First-principles data

calcium lanthanum sulfide (CaLa$_2$S$_4$) (I$\bar{4}$2d, no. 122); r2SCAN shifted to the HSE06 gap; onset of direct absorption at 1 per μm: 3.30 eV; theoretical onset above band gap: 0.24 eV; onset of direct absorption at 10 per μm: 3.64 eV; direct absorption at 589 nm: 0.00 per μm; efficiency of an ideal solar cell 0.5 μm thick by direct absorption: 2.3 %
Fr2UCl6 (P-3m1); r2SCAN+U shifted to the HSE06 gap; onset of direct absorption at 1 per μm: 4.81 eV; theoretical onset above band gap: 1.60 eV; onset of direct absorption at 10 per μm: 5.38 eV; direct absorption at 589 nm: 0.00 per μm; efficiency of an ideal solar cell 0.5 μm thick by direct absorption: 0.3 %
Rb$_3$Zn$_2$NiF$_9$ (P$\bar{3}$m1, no. 164); r2SCAN+U shifted to the HSE06 gap; onset of direct absorption at 1 per μm: 6.60 eV; theoretical onset above band gap: 0.28 eV; onset of direct absorption at 10 per μm: 7.24 eV; direct absorption at 589 nm: 0.00 per μm; efficiency of an ideal solar cell 0.5 μm thick by direct absorption: 0.0 %
C$_{13}$H$_{15}$NO$_5$S (P$\bar{1}$, no. 2); r2SCAN+rVV10 shifted to the HSE06 gap; onset of direct absorption at 1 per μm: 3.66 eV; theoretical onset above band gap: 0.16 eV; onset of direct absorption at 10 per μm: 3.72 eV; direct absorption at 589 nm: 0.00 per μm; efficiency of an ideal solar cell 0.5 μm thick by direct absorption: 0.8 %
FrBaNbS$_4$ (P2$_1$/m, no. 11); r2SCAN+rVV10 shifted to the HSE06 gap; onset of direct absorption at 1 per μm: 3.31 eV; theoretical onset above band gap: 0.13 eV; onset of direct absorption at 10 per μm: 3.66 eV; direct absorption at 589 nm: 0.00 per μm; efficiency of an ideal solar cell 0.5 μm thick by direct absorption: 2.0 %
Rb2HgCl2F2 (I4/mmm); r2SCAN+rVV10 shifted to the HSE06 gap; onset of direct absorption at 1 per μm: 4.78 eV; theoretical onset above band gap: 1.16 eV; onset of direct absorption at 10 per μm: 5.04 eV; direct absorption at 589 nm: 0.00 per μm; efficiency of an ideal solar cell 0.5 μm thick by direct absorption: 0.0 %
cesium hexachloroantimonate (CsSbCl$_6$) (C2/c, no. 15); r2SCAN+rVV10 shifted to the HSE06 gap; onset of direct absorption at 1 per μm: 3.58 eV; theoretical onset above band gap: 0.16 eV; onset of direct absorption at 10 per μm: 3.83 eV; direct absorption at 589 nm: 0.00 per μm; efficiency of an ideal solar cell 0.5 μm thick by direct absorption: 1.0 %
TlAgSrF6 (P42nm); r2SCAN shifted to the HSE06 gap; onset of direct absorption at 1 per μm: 3.11 eV; theoretical onset above band gap: 0.32 eV; onset of direct absorption at 10 per μm: 3.84 eV; direct absorption at 589 nm: 0.00 per μm; efficiency of an ideal solar cell 0.5 μm thick by direct absorption: 3.4 %
PmGdO$_2$I$_2$ (P4mm, no. 99); r2SCAN+rVV10 shifted to the HSE06 gap (remark: 4f levels left out); onset of direct absorption at 1 per μm: 4.64 eV; theoretical onset above band gap: 0.09 eV; onset of direct absorption at 10 per μm: 5.30 eV; direct absorption at 589 nm: 0.00 per μm; efficiency of an ideal solar cell 0.5 μm thick by direct absorption: 0.0 %
Li$_3$Ni$_4$SbO$_8$ (C2/m, no. 12); r2SCAN+U shifted to the HSE06 gap; onset of direct absorption at 1 per μm: 4.42 eV; theoretical onset above band gap: 1.12 eV; onset of direct absorption at 10 per μm: 4.79 eV; direct absorption at 589 nm: 0.00 per μm; efficiency of an ideal solar cell 0.5 μm thick by direct absorption: 0.0 %
β-Li3PO4 (Pmn21); r2SCAN shifted to the HSE06 gap; onset of direct absorption at 1 per μm: 8.77 eV; theoretical onset above band gap: 0.76 eV; onset of direct absorption at 10 per μm: 9.31 eV; direct absorption at 589 nm: 0.00 per μm; efficiency of an ideal solar cell 0.5 μm thick by direct absorption: 0.0 %
C$_{13}$H$_{13}$N$_5$S (P$\bar{1}$, no. 2); r2SCAN+rVV10 shifted to the HSE06 gap; onset of direct absorption at 1 per μm: 3.67 eV; theoretical onset above band gap: 0.07 eV; onset of direct absorption at 10 per μm: 3.77 eV; direct absorption at 589 nm: 0.00 per μm; efficiency of an ideal solar cell 0.5 μm thick by direct absorption: 0.6 %
Fr$_2$LiMnO$_4$ (Cmc2$_1$, no. 36); r2SCAN+U shifted to the HSE06 gap; onset of direct absorption at 1 per μm: 3.72 eV; theoretical onset above band gap: 0.12 eV; onset of direct absorption at 10 per μm: 3.84 eV; direct absorption at 589 nm: 0.00 per μm; efficiency of an ideal solar cell 0.5 μm thick by direct absorption: 0.5 %
CeAc(BO$_3$)$_2$ (C2/c, no. 15); r2SCAN+U shifted to the HSE06 gap; onset of direct absorption at 1 per μm: 4.42 eV; theoretical onset above band gap: 0.16 eV; onset of direct absorption at 10 per μm: 7.94 eV; direct absorption at 589 nm: 0.00 per μm; efficiency of an ideal solar cell 0.5 μm thick by direct absorption: 0.0 %
K$_2$(H$_2$O$_2$)(C$_2$O$_4$) (C2/c, no. 15); r2SCAN shifted to the HSE06 gap; onset of direct absorption at 1 per μm: 5.48 eV; theoretical onset above band gap: 0.10 eV; onset of direct absorption at 10 per μm: 6.56 eV; direct absorption at 589 nm: 0.00 per μm; efficiency of an ideal solar cell 0.5 μm thick by direct absorption: 0.0 %
C3H6O2 (Pnma); r2SCAN+rVV10 shifted to the HSE06 gap; onset of direct absorption at 1 per μm: 6.14 eV; theoretical onset above band gap: 0.49 eV; onset of direct absorption at 10 per μm: 6.42 eV; direct absorption at 589 nm: 0.00 per μm; efficiency of an ideal solar cell 0.5 μm thick by direct absorption: 0.0 %